crystal	space group	theory	elastic constant C33 [GPa]	elastic constant C44 [GPa]	Poisson's ratio (Hill average)	longitudinal speed of sound in a polycrystal [km/s]	transverse speed of sound in a polycrystal [km/s]	elastic Debye temperature [K]
CsNaS	R-3m	PBEsol	13.72	11.91	0.292	2.734	1.482	153.2
MoTi$_2$B$_6$	P6/mmm	PBEsol	472.1	250.5	0.169	10.44	6.589	1062
Al$_2$CuAgS$_4$	I$\bar{4}$2m	PBEsol	104.8	35.10	0.354	5.616	2.667	333.1
Cr$_7$Mo	I4/mmm	PBEsol	511.1	102.3	0.302	7.405	3.943	577.4